DFT results

r²SCAN gives the (0001) surface of PrPa2O6 (space group P-3m1) a work function φ of 2.96 eV.
r²SCAN gives Ge1 Ni3 Sn1 (space group R-3m) a theoretical density of 8.65 g/cm^3, a ΔE vs. competing phases of 29 meV per atom, an atomization energy per atom of 4.44 eV/atom and an electronic DOS g(E_F) of 0.61 per eV per atom.
r2SCAN+rVV10 predicts that Rb2AgSbTe4 (space group Fddd) has a theoretical density of 5.09 g/cm^3, a ΔE vs. competing phases of 50 meV per atom and an atomization energy per atom of 2.76 eV/atom.
r2SCAN+rVV10 gives YIn3Se6 (space group R3) a total magnetic moment per atom of 0.00 μ_B/atom.
OFR2 gives Zn3N2 (space group Ia-3) a formation energy from the elements of -0.02 eV/atom. As measured, it has a formation enthalpy of -22.6 kJ/mol (cubic, 298 K).
r2SCAN+rVV10 gives AuSn2Se4 (space group R-3m) a modulus of elasticity in shear of 22 GPa and an elastic modulus of 56 GPa.
r²SCAN predicts that Ca5 Cd1 F6 O6 W1 (space group P1) has a mean atomic volume of 13.6 A^3/atom.
GW (G₀W₀@r2SCAN) gives Al1 N4 P1 Ti1 (space group R3) (start: r²SCAN) a theoretical VBM–CBM gap of 3.62 eV.
r²SCAN gives Mg2Sn5Te8 (space group R-3m) a theoretical density of 5.52 g/cm^3, a ΔE vs. competing phases of 66 meV per atom, an atomization energy per atom of 2.92 eV/atom and an electronic DOS g(E_F) of 0.43 per eV per atom.
r²SCAN predicts that the (001) surface of Ta3B2 (space group P4/mbm) has a γ_surf of 3.84 J/m2.
r²SCAN predicts that Bi1 O1 Ti2 (space group Cmmm) has a theoretical density of 6.69 g/cm^3, a ΔE vs. competing phases of 98 meV per atom, an atomization energy per atom of 5.05 eV/atom and an electronic DOS g(E_F) of 0.34 per eV per atom.
G0W0 with spin-orbit coupling predicts that Al1 As3 Ga2 Ge3 O18 (space group P312) has a theoretical VBM–CBM gap of 4.89 eV.